First-principles data

monoclinic As2Br2PtTa (No. 6) by PBE+D3(BJ) => mean layer spacing 6.938 Å
CaCdBr4 (P2/m) by PBE+D3(BJ) => mean layer spacing 6.302 Å